Calculated properties

Calculations on a sodium interstitial in As2Se3 in C2/m with DD-RSH-CAM + a hydrogenic model with r2SCAN's band mass (remark: a lower state may be missing; this method missed its lab check) yield a trap level E_t − E_v (+/0) of 0.94 eV and a trap depth E_c − E_t (+/0) of 0.00 eV.
With PBE0-D3(BJ), we obtain for the gas-phase reaction SiHMe(OEt)2 + H2O → SiHMe(OH)(OEt) + EtOH (remark: not checked against measurements; the barrier from the reactants' complex may be much higher) a ΔH‡ (298 K), one step, relative to separated reactants of 84.0 kJ mol⁻¹ and a single-step activation entropy from isolated reactants at T = 298 K, p = 1 bar of -167 J/(mol K).
With rev-vdW-DF2//r2SCAN+rVV10, we obtain for the reaction [C2H3O2]* + Ru(EtCp)2 → EtCp* + [C2H3O2]Ru(EtCp)* (Ru(EtCp)2 = bis(ethylcyclopentadienyl)ruthenium) at a full inhibitor layer of acetic acid (bound by AcOH → C2H3O2* + ½ H2; 7.4 per nm²) on W (110), bare (A = 1.48 nm² per cell) (remark: not checked against measurements; from a constrained structure, not a true saddle) a transition-state level, with the zero of energy at the separated reactants of 9.26 eV and an activation energy E_a referenced to the adsorbed state of 9.77 eV.
With ωB97M-V//ωB97X-D3(BJ), we obtain for the gas-phase dissociation NiCl2(thf)⁺ (in loosely held pieces) → NiCl2⁺ + THF (thf: tetrahydrofuran) (remark: not checked against measurements; a ground state's spin is unsure; spin-contaminated; DFT may falsely share the charge between the ion's pieces) a 0 K dissociation energy of 3.88 eV.
Calculations on an interstitial O2 molecule in amorphous In2O3 (at a site beside a void where it rests at charge 0 as a triplet O2 molecule, with O bonded to no metal, and O bonded to no metal) with HSE06 (relaxed in HSE06) (remark: a learned potential made the glass; not checked against measurements, and a related check on crystals missed; one site in one model) yield an effective electron correlation energy (U) of 0.41 eV.
Calculations on the gas-phase dissociative electron attachment e⁻ + SbCl2(NHMe) → SbCl2 + NHMe⁻ with CCSD(T)//ωB97X-D3(BJ) (remark: not checked against measurements) yield a minimum energy thermochemically required for the reaction at 0 K of 2.26 eV.
Calculations on H interstitial close to the Ge(001)/GeO2 interface (3.7 Å inside a-GeO2 from interface 1, O coordination number 1 (q = +1) and 1 (q = -1)) with r2SCAN (remark: one site in one model; the H stays a proton, with its electrons on the stack's own atoms; the same calculation in HSE06 missed its lab check) yield an effective U for charge state 0 of 0.16 eV.
Calculations on the band of the torsion of OH bonded to Si (one mode per cell) at the reacting site before the step O-H* + Hf(NEtMe)4 → O-Hf(NEtMe)3* + HNEtMe on OH-terminated amorphous SiO2 (4.1 OH nm⁻²) (in-plane cell area of 1.5 nm²) with PBEsol (remark: not checked against measurements; one small patch, and a learned potential made the glass; less sure, as it couples to atoms that were held) yield an integrated IR absorption intensity per cell, polarised along the surface normal of 9.4 km/mol.
With ωB97X-D3(BJ), we obtain for gaseous MgCl(OiPr)⁺ (doublet, cation of: chloro(isopropoxo)magnesium) a stockholder (Hirshfeld) charge on Mg of 0.88 e, a stockholder (Hirshfeld) charge on Cl of -0.29 e, a Hirshfeld partial charge of the isopropoxo ligand of 0.40 e, an unpaired spin population on magnesium from Hirshfeld analysis of 0.02, an unpaired spin population on chlorine from Hirshfeld analysis of 0.00 and an integrated Hirshfeld spin density on the isopropoxy group of 0.98.
Calculations on the band of the antisymmetric Si-H stretch of SiH3 bonded to Si (one mode per cell) at the reacting site after the step Si2H6(g) → Si2H5* + H* (at two bonded surface atoms (bare Ge and bare Ge)) on H/Si(110) (H-capped everywhere but the reacting site) (in-plane cell area of 1.3 nm²) with PBEsol (remark: not checked against measurements; the product may have lower forms) yield an integrated IR absorption intensity per cell, polarised along the surface normal of 0.5 km/mol.
With ωB97M-V//ωB97X-D3(BJ), we obtain for the gas-phase dissociative electron attachment e⁻ + AlEt3 → AlEt2⁻ + C2H5 (remark: not checked against measurements) a minimum energy thermochemically required for the reaction at 0 K of 2.32 eV.
Calculations on a complex of gallium-site tin and a fluorine interstitial in indium gallium zinc oxide InGaZnO4 in P2/m (Ga and Zn ordered in rows, charge +1, spin 1/2, about Cs symmetry, nucleus: F with 2 Zn at 1.95 Å and 1 Sn at 2.07 Å, part of the defect, 2.29 Å from the atom with the most spin) with PBEsol on HSE06 geometries yield a N↑ − N↓ in the atom's Voronoi cell of 0.026 electrons.